[r2SCAN+rVV10 with HSE06 band edges] tetragonal ordered CdTe0.25Se0.25S0.5 (#121), sulfur monovacancy (V_S), at the defect's most favorable μ limit (remark: further charges may be stable): defect formation enthalpy with the Fermi energy at midgap = 0.99 eV